DFT results

Compound & Symmetry & Theory & Remark & Enthalpy of formation [eV atom⁻¹] \\
\hline
tetragonal MnPtNi6 & P4/mmm, #123 & LDA & doubtful & -0.02 \\